InAuTi4C2 in P-6m2, #187 by HSE03 -> calculated band gap 0.00 eV
ZrW2MoS6Te2 in Imm2, #44 by HSE06+D3(BJ) -> calculated band gap 0.00 eV
(001)-oriented ZrGe3 surface in Cmcm, #63, d_slab = 11.5 Å by HSE06 -> calculated band gap 0.00 eV
Ga4InSb5 in I-4, #82 by LDA -> calculated band gap 0.00 eV